Calculations on orthorhombic Pca2₁ Hf0.5Zr0.5O2 (epitaxially strained to the (101) plane of the polar phase at -1% biaxial strain, in its own lowest-energy orientation, single Hf16Zr16O64 SQS) with r2SCAN+rVV10 yield a mean Bader net atomic charge on hafnium of 2.73 e, a mean Bader net atomic charge on zirconium of 2.69 e and a mean Bader net atomic charge on oxygen of -1.35 e.